| crystal | symmetry | method | remark | formation energy referenced to the Fm-3m phases of Mg<sub>2</sub>Si and Mg<sub>2</sub>Ge [meV/atom] |
|---|---|---|---|---|
| Mg4SiGe | P4/mmm | HSE06 hybrid DFT | doubtful: it includes the strain energy of another functional's geometry | 0.061 |